Simulation summary

Task: estimate the r2SCAN+D4 result for orthorhombic B6NP5 (#25) (ε_biax = +1.5% in the (001) plane).
Answer: strong-absorption onset (α = 10 μm⁻¹) 3.737 eV, optical reflectivity at a wavelength of 589 nm 26.48 %, refractive index n (λ = 589 nm) 3.119, extinction coefficient κ (λ = 589 nm) 0.044, refractive index n (λ = 193 nm) 4.002 and extinction coefficient κ (λ = 193 nm) 3.038

Q: What does DFT (r2SCAN) give for Rb2PdSSe (Cm) (remark: doubtful)?
A: The conduction-band effective mass is 0.73 m₀.

Task: estimate the SOGGA result for monoclinic Co5Pd2Ni5 (#12) (ε_biax = -3% in the (010) plane).
Answer: net magnetic moment μ 1.0 Bohr magnetons per atom

Task: estimate the EAM (force field) result for rhombohedral Ti2Ag5 (#166).
Answer: isotropic shear modulus μ (Hill approximation) 29.90 GPa, VRH-averaged elastic modulus E 81.48 GPa, stiffness matrix element C11 151.7 GPa, stiffness matrix element C12 77.88 GPa, stiffness matrix element C13 66.49 GPa and stiffness matrix element C33 165.0 GPa

Q: What does DFT-PBEsol give for Co2Ru4Ni6Cu3 (C2/m) (-0.75% uniaxial strain along [010])?
A: The net magnetic moment μ is 0.2 Bohr magnetons per atom.

Task: estimate the OFR2 result for Tl2AgRhCl6 (Fm-3m) (remark: doubtful).
Answer: hole conductivity effective mass (directional harmonic mean) 2.749 m₀

Q: What does DFT (r2SCAN) give for tetragonal ErZrBi (#129) (pressurized to 6 GPa)?
A: The spin polarization ratio near the Fermi energy is -67.37 % and the largest single-site spin moment (m_max) is 2.572 μ_B.

Task: estimate the DFT (r2SCAN) result for rhombohedral Hf2InN (#166).
Answer: atomic volume 17 Å³ per atom

Q: What does PET-MAD-S 1.6 (machine-learned potential) give for trigonal PdAs2O6 (#162) (ε_biax = +1% in the (10-10) plane)?
A: The total energy per atom referenced to zero strain is 1.570 meV per atom and the direction-averaged in-plane stress σ_ip (positive for tension) is 2.334 GPa.

Q: What does SevenNet-0 (machine-learned potential) give for hexagonal Sc6RuSe2 (#189) (remark: without LO-TO splitting)?
A: The ω_max(Γ) is 228 cm-1.

Q: What does DFT (r2SCAN) give for tetragonal PtS (#131)?
A: The unit-cell parameter a is 3.496 Å, the lattice constant c is 6.112 Å, the ρ is 10.10 g/cc, the average nearest-neighbor distance ⟨d_NN⟩ is 2.322 Å and the smallest separation between any platinum atom and another atom is 2.322 Å.
Experimentally, PtS (P42/mmc) has a = 3.47, c = 6.1 Å (cooperite) and a density of 10.06 g/cm³.

Task: estimate the SevenNet-0 (machine-learned potential) result for trigonal ZrTaNb (#156) (ε_biax = -1.2% in the (0001) plane).
Answer: total energy per atom referenced to zero strain 2.175 meV per atom and direction-averaged in-plane stress σ_ip (positive for tension) -1.662 GPa